Computed values

crystal; space group; system; theory; result
AlIrZr; P-62m; -; r2SCAN+SOC; density of states within about 0.2 eV of the Fermi energy 0.538 states/eV per atom
PdCo5; P4/mmm; (110) plane strained biaxially by -1.5%; DFT-PBEsol; magnetic moment 1.4 μB per atom